La6TiNbBi10 (P-31m, No. 162), ε_biax = +0.5% in the (0001) plane; PBEsol (remark: doubtful); total energy per atom referenced to zero strain 0.311 meV/atom
ZrNi2Si2 (I4/mmm, No. 139); r2SCAN+rVV10; density of states within about 0.2 eV of the Fermi energy 0.548 states/eV per atom